DFT-r2SCAN gives In3Ga (Fm-3m) an E$_{form}$ of 0.09 eV/atom.